Calculated properties

| crystal | system | theory | result |
|---|---|---|---|
| HfO2 in the antipolar Pbca phase with La substituting on 6.25% of cation sites and O-site vacancies on 1.56% (compensating) plus 1.56% (uncompensated) of O sites | fully relaxed, single Hf30La2O62 SQS | r²SCAN+rVV10 | mean net Bader charge of La 2.04 e; mean net Bader charge of Hf 2.69 e; mean net Bader charge of O -1.37 e |
| La,Nb:HfO2, orthorhombic Pbcn, 6.25% La + 6.25% Nb on cation sites | lattice-matched to the polar phase's (001) plane under 0% biaxial strain, own minimum-energy orientation, cation disorder from a single Hf28La2Nb2O64 SQS | r²SCAN+rVV10 | mean net Bader charge of La 2.18 e; mean net Bader charge of Hf 2.74 e; mean net Bader charge of Nb 2.89 e; mean net Bader charge of O -1.36 e |
| polar orthorhombic (Pca21) ZrO2 with La on 6.25% of the cation sites and compensating vacancies on 1.56% of the O sites | clamped to the polar phase's (001) plane at -2% biaxial strain, in its own lowest orientation, one quasi-random Zr30La2O63 cell | r²SCAN+rVV10 | mean net Bader charge of La 2.14 e; mean net Bader charge of Zr 2.68 e; mean net Bader charge of O -1.34 e |
| polar o-HfO2 with 6.25% of the cations replaced by La and 1.56% of the O sites left vacant as compensation | lattice-matched to the polar phase's (111) plane under +2% biaxial strain, own minimum-energy orientation, cation disorder from a single Hf30La2O63 SQS | r²SCAN+rVV10 | mean net Bader charge of La 2.14 e; mean net Bader charge of Hf 2.73 e; mean net Bader charge of O -1.37 e |
| polar Pca2₁ Hf0.5Zr0.5O2 with cation-site fractions of 6.25% La and 6.25% Ta | lattice-matched to the polar phase's (001) plane under +2% biaxial strain, own minimum-energy orientation, cation disorder from a single Hf14Zr14La2Ta2O64 SQS | r²SCAN+rVV10 | mean net Bader charge of La 2.16 e; mean net Bader charge of Hf 2.73 e; mean net Bader charge of Zr 2.69 e; mean net Bader charge of Ta 3.03 e; mean net Bader charge of O -1.35 e |